Calculated properties

compound  space group  case  theory  remark  result
quartz-type GeO$_{2}$  -  (Hf$_{Ge}$ + F$_{O}$) complex, charge 0, spin 1/2, about C1 symmetry, nucleus: O with 1 Ge at 1.73 Å and 1 Hf at 1.93 Å, 3.39 Å from the atom with the most spin  PBEsol on HSE06 geometries  this charge is never the stable one  isotropic hyperfine parameter a for ¹⁷O -19.8 MHz; ¹⁷O anisotropic hfi parameter (A∥ − a)/2 -1.58 MHz; ¹⁷O NQCC -5.45 MHz; spin density integrated over the atom's Voronoi cell 0.026 electrons
gas-phase reaction Ru(acac)2(CO) + C6H5OH → RuH(OC6H5)(acac)2(CO)  -  second reactant: a molecular model of a phenolic hydroxyl; surface modeled: an oxidised carbon mask, or a resist; acac: acetylacetonate  ωB97X-D3(BJ)  -  ΔS‡ (298 K, 1 bar, singlet path, vs. separated reactants) -199.2 J/(mol K); zero-point vibrational energy contribution to the enthalpy of activation from separated reactants along the singlet path -5.4 kJ mol⁻¹
amorphous indium gallium zinc oxide with an atomic ratio of In:Ga:Zn = 1:2:1  -  O atom (neighbours Ga at 1.86 Å (which has 4 O), Ga at 1.88 Å (4 O), Zn at 1.90 Å (3 O); 2.85 Å from the defect) at an O vacancy (charge +2; the missing O was bonded to 1 In, 1 Ga and 2 Zn; nearest metals Ga at 2.5 Å, In at 2.6 Å, Zn at 2.6 Å, Zn at 3.4 Å and Ga at 3.5 Å), spectral broadening 1 eV, measured ZnO peak used as the energy calibration standard  LAK with a full core hole on r2SCAN geometries  not checked against measurements; a learned potential made the glass  O K-edge σ$_{abs}$ at peak 1 of 3 1.07 Mb; cross section at the 2nd of 3 maxima in the O K-edge NEXAFS 0.76 Mb; absolute height of the 3rd of 3 oxygen K-edge absorption peaks 0.86 Mb
Zr(NEtMe)4 adsorbed on bare InP(110)  -  not dissociated, surface concentration 0.51E14 cm-2  r2SCAN+rVV10  -  d$_{min}$(Zr_ads-P_surf) 2.85 Å; d$_{min}$(N_ads-In_surf) 2.31 Å; maximum change in Zr–N bond length upon adsorption 0.173 Å; maximum change in C–N bond length upon adsorption 0.033 Å; maximum change in C–H bond length upon adsorption -0.013 Å
In2O3 (Ia-3) with Br on 4.17% of the O sites (1.9×10²¹ cm⁻³)  -  periodic array of neutral dopants, at the undoped r2SCAN lattice, no spin-orbit coupling  TASK on r2SCAN geometries  the same calculation in HSE06 missed its lab check  calculated ΔE$_{g}$ (undoped host, same electron density, jellium background) -0.098 eV; increase in the absorption threshold energy on adding the same number of electrons to the undoped host in jellium 1.543 eV; electron optical effective mass (undoped host, same electron concentration, jellium background) 0.458 mₑ; unscreened ω$_{p}$ of the jellium-compensated pristine host at equal electron concentration 2.40 eV
HF-mediated Si–O bond scission in the SiO$_{2}$ model cluster Si(OH)$_{2}$F-OSi(OH)$_{3}$ in water  -  with 2 extra explicit water molecules and 1 M etchant, via an associative route other than the lowest route identified  ωB97M-V/C-PCM//B3LYP-D4  this method missed its lab check  maximum Gibbs energy rise from the reactants or any minimum to a later transition state at 25 °C 59.0 kJ mol⁻¹
additional O atom in a-VN  -  begun with parallel moments, mean over cells  PBEsol on a learned potential's geometries  a learned potential made the glass; too high, as those sites weren't relaxed in DFT  median ΔE of the other sites relative to the lowest-energy site 3.06 eV
hydroxylated monoclinic HfO2(001), with 7.6 bridging OH per nm²  -  C atom (in C3H8HfN; bonded to 3 H and N) of the adsorbed product of the step O-H* + (O)2Hf(NEtMe)2* → (O)3Hf(NEtMe)* + HNEtMe (earlier: Hf(NEtMe)4 binds at O-H and loses NEtMe as HNEtMe, then the grafted group loses NEtMe as HNEtMe to another O-H), coverage 0.95 per nm²  r2SCAN on r2SCAN+rVV10 geometries  the product may have lower forms  Bader charge on C in the ground state 0.41 e; Q$_{Bader}$ of C (final state, incl. core-hole charge) -0.73 e; ΔN$_{Bader}$ of the adsorbate (core-hole state minus ground state, overestimates charge transfer) 0.17
Si–Ge bond cleavage in Si(GeH$_{3}$)(SiH$_{3}$)(OH)-GeH$_{3}$ (a cluster model of SiGe) by HF$_{2}$⁻ in aqueous solution  -  3 additional explicit water molecules, 1 M etchant, associative mechanism  LC-ωPBE-D3(BJ)/SMD//B3LYP-D4  this method missed its lab check; no saddle was found, so a constrained structure stands in for it  G$_{rel}$(TS2) at 25 °C (Si–Ge bond rupture, isolated reactants = 0) 81.8 kJ mol⁻¹
B4 OZn  -  point defect C$_{O}$, total magnetic moment 3 μB for q = +1 and 2 μB for q = 0  HSE06 + one-dimensional multiphonon theory  one charge is never the lowest (negative U); from an extrapolated curve; other routes probably dominate; depends on where the coupling is taken; such values missed their lab check badly, and real capture can be far faster  electron capture cross-section σ$_{n}$ at 300 K via direct multiphonon emission, defect charge q = +1 before capture 3.3e-17 cm²; electron capture cross-section σ$_{n}$ at 150 K via direct multiphonon emission, defect charge q = +1 before capture 3.8e-17 cm²; electron capture cross-section σ$_{n}$ at 450 K via direct multiphonon emission, defect charge q = +1 before capture 3e-17 cm²; C$_{n}$ (300 K, direct multiphonon capture, defect charge q = +1 before capture) 7.8e-10 cm³/s; thermal activation energy of σ$_{n}$ near 300 K, electron capture at q = +1 0.00 eV
formation of SiH$_{3}$SiH$_{2}$SiH$_{2}$* and H* from Si$_{3}$H$_{8}$* on the Ni/Si-terminated NiSi(111) slab with Cl preadsorbed at an areal density of 6.9 nm⁻²  -  slab area 1.16 × 10⁻¹⁴ cm² per cell  harmonic transition-state theory on RPBE//rev-vdW-DF2  any barrier to entering the layer is left out  log₁₀ of the reaction probability per gas-surface collision at 300 °C, without blocking by the layer -14.3
Bi-doped β-Ga$_{2}$O$_{3}$ (C2/m, 8.33% of Ga sites substituted, 3.2×10²¹ cm⁻³)  -  neutral impurity under periodic boundary conditions, site surrounded by 6 O, cell held at the undoped r2SCAN lattice, without spin-orbit coupling  LAK on r2SCAN geometries  not checked against measurements; the conduction band edge is ill-defined  shift of the lowest split CBM level upon doping -2.373 eV; CB-edge spectral weight in the lowest split level 35 %; shift with doping of the next-to-lowest level of the split conduction band minimum (CBM) 0.730 eV; spectral weight (split conduction band edge, 2nd-lowest level) 60 %
amorphous In-Ga-O with In:Ga = 1:2  -  Ga atom (neighbours O at 1.83, 1.96, 2.05 and 2.07 Å; H at 1.68 Å; nearest metal Ga at 2.94 Å; 1.68 Å from the defect) at an O vacancy holding two H (charge 0; as two H on metals; the missing O was bonded to 1 In and 2 Ga; nearest metals Ga at 2.0 Å, Ga at 2.2 Å, In at 2.3 Å, Ga at 2.8 Å and Ga at 3.5 Å)  LAK on r2SCAN geometries  such values missed their lab check; a learned potential made the glass  ⁷¹Ga NMR quadrupolar coupling parameter C_Q 25.4 MHz; quadrupolar asymmetry parameter η$_{Q}$ 0.57
BN  P63/mmc  layered hexagonal structure, in tension along [2-1-10], other stresses relaxed  rev-vdW-DF2  -  Cauchy stress at 15% tensile strain 85.3 GPa; Cauchy stress at 17.5% tensile strain 93.5 GPa; Cauchy stress at 20% tensile strain 98.6 GPa; Cauchy stress at 22.5% tensile strain 103.3 GPa
cubic Al$_{3}$Sc  Pm$\bar{3}$m, no. 221  L1_2 phase, under uniaxial tensile stress along [221]  r2SCAN  -  strain perpendicular to both the pulling direction and [1$\bar{1}$0] at 15% axial extension -3.3 %; strain perpendicular to both the pulling direction and [1$\bar{1}$0] at 17.5% axial extension -3.9 %; strain perpendicular to both the pulling direction and [1$\bar{1}$0] at 20% axial extension -5.0 %; strain perpendicular to both the pulling direction and [1$\bar{1}$0] at 22.5% axial extension -12.9 %
F-43m phase of GaP with Si-for-Ga substitution at 6.25% of the Ga positions (doping level 1.5×10²¹ cm⁻³)  -  neutral dopants in a periodic supercell, undoped r2SCAN lattice parameters, without SOC  LAK on r2SCAN geometries  the same calculation in HSE06 missed its lab check  optical effective mass of the undoped host in the rigid-band approximation at the same electron concentration 0.431 mₑ; unscreened plasma frequency ħω_p (rigid-band model of the undoped host, same electron density) 2.22 eV
gas-phase reaction LaCp2H → LaCp2 + H  -  -  a collision-limit estimate on ωB97M-V//PBE0-D3(BJ)  not checked against measurements  log10(k∞,max/s⁻¹) at 200 °C -16.0; log10(k∞,max/s⁻¹) at 300 °C -10.3; log10(k∞,max/s⁻¹) at 400 °C -6.2
hexagonal 2H-MoTe$_{2}$ (P63/mmc) with Te sites 1% occupied by F (2.6×10²⁰ dopants/cm³)  -  bulk van der Waals crystal, ordered neutral dopants, lattice fixed at undoped-host r2SCAN+rVV10 values, m (Cs) site, without spin-orbit coupling  TASK on r2SCAN+rVV10 geometries  not checked against measurements; another form is close in energy, and other methods may prefer it  change in VBM energy due to doping, with the host atom cores as reference 0.001 eV; valence-band-edge spectral weight after doping 98 %; atom-projected weight of F at the valence band edge E$_{V}$ 0.1 %; valence band edge spin splitting (minority minus majority) 0.011 eV; CBM shift upon doping, with host-core alignment 0.003 eV; Bloch spectral weight of the CB edge 93 %
H interstitial near the o-Hf$_{0.5}$Zr$_{0.5}$O$_{2}$(100)/a-Al$_{2}$O$_{3}$ interface  -  0.9 Å into the orthorhombic Hf0.5Zr0.5O2 from interface 2, bonded to 1 O at charge +1, bonded to 1 Al + 1 Hf + 1 Zr at charge -1  r2SCAN  one site in one model; the H stays a proton, with its electrons on the stack's own atoms; the same calculation in HSE06 missed its lab check  effective correlation energy U_eff at charge state 0 -2.66 eV
amorphous GeS2  -  reaction S-S + HCl → S-Cl + H-S of one molecule with one S-S bond, at one 2.06 Å bond picked for a low product, with the attacked S bonded to 1 S and 1 Ge, and the leaving S to 1 S and 1 Ge at an angle of 114° to the bond  r2SCAN+rVV10  this method missed its lab check on reaction energies; a learned potential made the glass  ΔE$_{rxn}$ (vs. free molecule + empty glass, negative = favourable) -0.28 eV
Al(C$_{2}$H$_{5}$)$_{2}$F(ads) → Al(C$_{2}$H$_{5}$)F(ads) + C$_{2}$H$_{5}$(ads) on NiAl(100) with Al termination  -  -  r2SCAN+rVV10//rev-vdW-DF2  the same calculation in rev-vdW-DF2 missed its lab check; no saddle, as the path falls straight to the products  barrier along the proposed path, relative to the adsorbed reactant 0.03 eV; energy of the highest point on the proposed path relative to the gas-phase reactant -2.40 eV
Ge(100)-(2×1) with one OH and one H coadsorbed on each dimer in a non-alternating arrangement along the row  -  surface O atom (bonded to Ge, and to Al of the adsorbate; level with the adsorbate-free surface's top heavy atom) beside the adsorbed product of the step O-H* + AlMe3 → O-AlMe2* + CH4, coverage 0.78 × 10¹⁴ cm⁻²  r2SCAN ΔSCF on r2SCAN+rVV10 geometries  its lab check passed, but had no case like this; the product may have lower forms  binding energy E$_{b}$ of the oxygen 1s level with respect to the vacuum level of the surface without adsorbates (calibrated to one measured line) 534.31 eV
solid Fe(C15H19)2 (C15H19 has SMILES CC(C)c1c[c-](C(C)C)c2ccccc12)  -  molecular crystal, SG P21/c, 4 f.u./primitive cell  PBE0-D4//rev-vdW-DF2  the same calculation in rev-vdW-DF2 missed its lab check on differences between like compounds  static-lattice sublimation energy 123.1 kJ mol⁻¹; sublimation enthalpy at 298 K from the static energy with a −2RT correction 118.1 kJ mol⁻¹; dispersion component (D4) of the static energy of sublimation 153.7 kJ mol⁻¹
(101) facet of anatase TiO$_{2}$, fluorinated with 10.3 F per nm²  -  ligand transfer F* + AlCl(CH3)2 → CH3* + AlFCl(CH3), which hands CH3 to a top Ti atom (originally bonded to 4 O and 2 F), periodic surface cell, 1.16 nm² in area  rev-vdW-DF2//r2SCAN+rVV10  not checked against measurements; its electronic state is in doubt; the path was followed in a higher electronic state  E$_{ads}$ before reaction (negative = bound) -0.69 eV
α-Al2O3  R-3c  interstitial Rh, charge 0, spin 1/2, about C1 symmetry, nucleus: O with 4 Al at 1.82 to 2.20 Å and 1 Rh at 2.10 Å, 2.1 Å from the atom with the most spin  HSE06  -  isotropic hyperfine parameter a for ¹⁷O -35.1 MHz; ¹⁷O anisotropic hfi parameter (A∥ − a)/2 -10.3 MHz; ¹⁷O NQCC 1.43 MHz; electric field gradient asymmetry parameter 0.32; spin density integrated over the atom's Voronoi cell 0.060 electrons; PAW-sphere s spin population of the atom 0.004 electrons
decomposition of surface-bound Si$_{3}$H$_{8}$ to surface-bound SiH$_{3}$SiHSiH$_{3}$ and H on Si-terminated MnP-type RhSi(011) (b < a < c) bearing a Cl precoverage of 8.8 per nm²  -  slab area 1.58 × 10⁻¹⁴ cm² per cell  r2SCAN+rVV10//rev-vdW-DF2  the same calculation in rev-vdW-DF2 missed its lab check on clean surfaces' barriers; an adsorbed state may be short-lived; the barrier may be far too high, as the path may not begin at the reactant's lowest pose; the layer rearranges into a higher form than its reference, and a lower one may exist; the barrier may be too low, as DFT didn't follow the whole path  activation energy of the reverse reaction from the separately adsorbed products 2.23 eV
gaseous BMe2(acac)  -  name: (acetylacetonato)dimethylborane  ωB97M-V without VV10//ωB97X-D3(BJ)  not checked against measurements  isotropic static electronic polarizability 16.3 Å³
the reaction SiCl2N(CH3)2* → SiClN(CH3)2* + Cl* on Si-terminated HfSi(210) (axes b < c < a)  -  -  r2SCAN+rVV10//rev-vdW-DF2  the same calculation in rev-vdW-DF2 missed its lab check  energy barrier for the surface reaction from the adsorbed initial state 0.02 eV
amorphous In-Ga-O with In:Ga = 1:1  -  O atom (bonded to 3 In and 1 Ga; 3.16 Å from the defect) at an O vacancy (charge +2; the missing O was bonded to 2 In and 1 Ga; nearest metals In at 2.3 Å, In at 2.4 Å, Ga at 3.3 Å, In at 3.4 Å and In at 3.6 Å)  r2SCAN  not checked against measurements; a learned potential made the glass; without the cell's charged background, about 0.2 eV higher per unit of positive charge; with the core hole its sign may differ  initial-state contribution to the O 1s binding energy shift from the average over O atoms in the defect-free film 0.65 eV; O 1s binding energy shift without final-state effects, relative to the same atom in the absence of the defect 0.02 eV
amorphous In-Zn-O with In:Zn = 1:3  -  Zn atom (bonded to 4 O; 2.98 Å from the defect) at an O vacancy holding one H (charge +1; as H on metal; the missing O was bonded to 1 In and 3 Zn; nearest metals Zn at 1.8 Å, Zn at 2.0 Å, In at 2.4 Å, Zn at 2.5 Å and Zn at 3.0 Å)  HSE06 on r2SCAN geometries  such values missed their lab check; a learned potential made the glass  C_Q(⁶⁷Zn) -18.7 MHz
bare Al(111)  -  ordered monolayer of the thiol C6H5F9S (R-SH → RS* + ½ H2, R = 1H,1H,2H,2H-perfluorohexyl), 2.42 molecules per nm², 1 per cell  rev-vdW-DF2  this kind of calculation missed its lab check  ML thickness (top atom of uncoated substrate to top atom of film, leaving out H) 7.7 Å
Si$_{2}$Cl$_{6}$* on C$_{6}$H$_{6}$-precovered Si-terminated t-MoSi$_{2}$(112) (1.8 C$_{6}$H$_{6}$ per nm²)  -  slab area 1.65 × 10⁻¹⁴ cm² per cell  optB88-vdW//rev-vdW-DF2  the same calculation in rev-vdW-DF2 missed its lab check on clean surfaces  adsorption energy E$_{ads}$ (negative = bound) -0.98 eV